At the r²SCAN+rVV10 level, the reaction Hf(NO3)4 → HfN4O12* (with its ring open) at a full inhibitor layer of (dimethylamino)trimethylsilane (bound by SiMe3(NMe2) → SiC5H14N* + ½ H2; 1.9 per nm²) on bare Ru(0001) (1.57 nm² cell) (remark: not checked against measurements; other bonds change too; the inhibitors move aside, over an unknown barrier) shows a reaction energy (from the separated reactants to the adsorbed products) of -5.29 eV.
According to optB88-vdW//rev-vdW-DF2, the dissociation of adsorbed CH<sub>2</sub>CC into adsorbed CHCC and H on Mo(110) (remark: not checked against measurements) has a reaction energy (each species adsorbed separately) of -0.33 eV.
According to r²SCAN+rVV10, the reaction Cl* + H* → HCl(g) (recombinative desorption) at two bonded surface atoms (Si-Cl and C-H) on 4H-SiC(11-20) with all other sites capped by H (1.07 nm² cell) (remark: not checked against measurements) has a reaction energy (to the separated products) of 4.06 eV.
According to ωB97M-V//r²SCAN+rVV10, the reaction O-H* + butanal → O-(butanal·H)* on amorphous HfO2 with 6.7 OH per nm² (1.19 nm² cell) (remark: not checked against measurements; includes a surface proton's move; one patch of a glass that a learned potential made; other bonds change too) has a reaction energy (from the separated reactants to the adsorbed products) of -0.60 eV.